Calculated properties

formula & space group & system & functional & result \\
\hline
CaPtAs & Pmc2$_1$ & Ba replacing Ca (next to 4 As and 6 Pt), 1 in 8 & DFT-HSE06 & substitution energy 0.58 eV \\
Y$_2$IrRh$_3$Ge$_4$ & C222 & - & DFT-r2SCAN & lattice constant a 5.818 Å; lattice constant b 5.820 Å; lattice constant c 10.30 Å \\
Ru$_2$Co$_4$Cu & P3m1 & Al replacing Co (site 6 of 8), 12.5% Al & DFT-PBEsol & density of states within about 0.4 eV of the Fermi level 1.012 states/eV per atom; spin polarisation near the Fermi level -26.38 %; net spin moment of the cell 9.747 μB; largest spin moment on one atom 1.700 μB \\
delafossite LaCuO$_2$ & R$\bar{3}$m & Cr replacing Cu, 1 in 8 & mBEEF & net spin moment of the cell 5 μB \\